First-principles data

[HSE] B2 V3 [P4/mbm]: density of states within about 0.4 eV of the Fermi level = 0.260 states/eV per atom
[GGA-PBEsol] face-centered cubic Pd, Ag_Pd, site fraction 1/27: density of states within about 0.4 eV of the Fermi level = 1.688 states/eV per atom
[SOGGA] L12 Ni3Si: density of states within about 0.4 eV of the Fermi level = 0.642 states/eV per atom
[HSE] ordered Ba0.75Sr0.25 [P-6m2], Cs_Ba (next to 12 Ba), site fraction 1/27: density of states within about 0.4 eV of the Fermi level = 1.481 states/eV per atom
[HSE] P1 Pd1 S1 [P213], neutral V_S, 24 atoms per supercell: density of states within about 0.4 eV of the Fermi level = 0.358 states/eV per atom
[r²SCAN] Sc2Zn3Si [Fmmm], neutral Sc vacancy (next to 2 Sc, 2 Si and 10 Zn), 36-atom cell: density of states within about 0.4 eV of the Fermi level = 0.496 states/eV per atom
[mTASK] Ti4CoSn [P4/mcc]: density of states within about 0.4 eV of the Fermi level = 1.017 states/eV per atom
[rev-vdW-DF2] YPt3P [Pm], neutral Pt vacancy (9-fold site), 30-atom cell: density of states within about 0.4 eV of the Fermi level = 0.488 states/eV per atom
[r²SCAN] Mg2 Pd8 Pt3 [P-1]: density of states within about 0.4 eV of the Fermi level = 1.022 states/eV per atom
[r²SCAN+SOC] Ag1 Ba4 Zn1 [P4/mmm]: density of states within about 0.4 eV of the Fermi level = 0.988 states/eV per atom
[r²SCAN] L12 TiRh3, Re_Ti, Re doping level: 12.5%: density of states within about 0.4 eV of the Fermi level = 0.707 states/eV per atom
[HSE] Sc3Sb2Te [P63/mmc], P substituting for Te, 1 in 6: density of states within about 0.4 eV of the Fermi level = 0.312 states/eV per atom
[GGA-PBEsol] Al1 Cu1 Ir1 Ti1 [F-43m], neutral Ti_Al, 32 atoms per supercell: density of states within about 0.4 eV of the Fermi level = 0.627 states/eV per atom
[HSE] In6 Ir1 S1 Se2 [P1], Br_Se (5-fold site), site fraction 1/6 (remark: doubtful: the average over energy may be far from the value at the Fermi level itself, and can even change the other way): density of states within about 0.4 eV of the Fermi level = 0.116 states/eV per atom
[r²SCAN+SOC] Sc4GaTe2Se [P2/m]: density of states within about 0.4 eV of the Fermi level = 0.385 states/eV per atom
[HSE] B1 Br3 Cl2 Sc4 [P-1], Se_Br (site 1 of 2), site fraction 1/9: density of states within about 0.4 eV of the Fermi level = 0.283 states/eV per atom
[r²SCAN+D3(BJ)-ATM+SOC] Mg2 O6 Sc1 W1 [R3], Sr_Mg (site 2 of 2), site fraction 1/8: density of states within about 0.4 eV of the Fermi level = 0.460 states/eV per atom
[LDA] Mg4 Mn1 Ni7 [P2/m], pair in the far arrangement: density of states within about 0.4 eV of the Fermi level = 0.844 states/eV per atom, largest spin moment on one atom = 2.794 μB
[HSE] Au4 Ca2 Ga3 Mg1 [P-4m2], neutral Au_Ga (4-fold site), 30 atoms per supercell: density of states within about 0.4 eV of the Fermi level = 0.363 states/eV per atom
[EV93] Cu1 Mn1 Se4 Sn1 [Imma]: density of states within about 0.4 eV of the Fermi level = 0.337 states/eV per atom, spin polarisation near the Fermi level = 53.40 %, largest spin moment on one atom = 3.849 μB
[GGA-PBEsol] N6 Nb1 Ta4 V1 [P-6], neutral v_Ta (site 2 of 3), 36 atoms per supercell: density of states within about 0.4 eV of the Fermi level = 0.242 states/eV per atom
[HSE] Pt1 Si2 [Pnnm], Ga_Si, site fraction 1/16: density of states within about 0.4 eV of the Fermi level = 0.263 states/eV per atom
[HSE] beta-MoGe2, Pb_Mo, Pb doping level: 20%: density of states within about 0.4 eV of the Fermi level = 0.345 states/eV per atom
[r²SCAN+SOC] Cu4 Ge4 Ta5 [P-1]: density of states within about 0.4 eV of the Fermi level = 0.273 states/eV per atom